rMS-RPBEl predicts that AlSiW<sub>6</sub> (space group Pm-3) has a DOS within ~0.2 eV of E<sub>F</sub> of 0.437 states/eV per atom. LDA gives AlMo<sub>3</sub> (space group Cmcm) (constrained to the Ta<sub>3</sub>Al lattice) (remark: doubtful: a control may not isolate what it is meant to, or may not be quite as described) a DOS within ~0.2 eV of E<sub>F</sub> of 0.586 states/eV per atom. HSE06 gives CHf<sub>2</sub>N<sub>3</sub>Ta<sub>2</sub> (space group P3m1) (constrained to the Hf<sub>2</sub>Zr<sub>2</sub>CN<sub>3</sub> lattice) a DOS within ~0.2 eV of E<sub>F</sub> of 0.307 states/eV per atom. PBEsol+SOC gives Mn5Pt (space group Cmmm) (remark: doubtful) a DOS within ~0.2 eV of E<sub>F</sub> of 1.572 states/eV per atom, a largest single-site spin moment (m<sub>max</sub>) of 0.523 Bohr magnetons and a max. abs. orbital moment on a single atom of 0.014 Bohr magnetons. BEEF-vdW gives Ti3NbGa2N2 (space group P3m1) a DOS within ~0.2 eV of E<sub>F</sub> of 0.517 states/eV per atom. r2SCAN gives S<sub>2</sub>TaTe<sub>2</sub>W (space group P3m1) a DOS within ~0.2 eV of E<sub>F</sub> of 0.532 states/eV per atom. LDA gives FeGaMnNi (space group F-43m) (under an applied pressure of 2.5 GPa) a DOS within ~0.2 eV of E<sub>F</sub> of 0.741 states/eV per atom, a Fermi velocity averaged over the Fermi surface of 1.456 10⁵ m/s, a spin polarisation near the Fermi level of 75.39 % and a largest single-site spin moment (m<sub>max</sub>) of 2.639 Bohr magnetons. LDA+SOC gives TaCr2 (space group Fd-3m) a DOS within ~0.2 eV of E<sub>F</sub> of 1.065 states/eV per atom. PBEsol gives Ni<sub>5</sub>Ta (space group F-43m) (+1.2% axial strain in the [111] direction) a DOS within ~0.2 eV of E<sub>F</sub> of 0.749 states/eV per atom, an E(ε) − E(0) of 1.664 meV/atom and a uniaxial stress (tension positive) of 3.853 GPa. HSE06 predicts that Y2AlSi2 (space group Immm) (+1% biaxial strain in the (001) plane, other dimensions held) has a DOS within ~0.2 eV of E<sub>F</sub> of 0.393 states/eV per atom, an E(ε) − E(0) of 2.592 meV/atom and an average of the two in-plane principal stresses (tension taken as positive) of 1.954 GPa. r2SCAN predicts that GeHf<sub>2</sub>N (space group P6<sub>3</sub>/mmc) (under biaxial strain of +2.4% in the (0001) plane) has a DOS within ~0.2 eV of E<sub>F</sub> of 0.397 states/eV per atom and an average of the two in-plane principal stresses (tension taken as positive) of 5.125 GPa. HSE06 predicts that PPdSr (space group I4<sub>1</sub>md) has a DOS within ~0.2 eV of E<sub>F</sub> of 0.349 states/eV per atom.